DFT results

rev-vdW-DF2 gives an adlayer of acac on Al/Cu-terminated θ-CuAl2(101) (1.41 nm² cell, acac: acetylacetonate) (remark: not checked against measurements; the surface itself rearranges) an adsorbate formation energy, averaged over all adsorbates at 4.3/nm², with respect to CH4(g), H2O(g) and H2(g) of 4.14 eV.